First-principles data

| compound | space group | method | atomic volume [Å³/atom] |
|---|---|---|---|
| KBiMn<sub>2</sub>O<sub>6</sub> | Ima2, no. 46 | DFT (PBE) | 12.7 |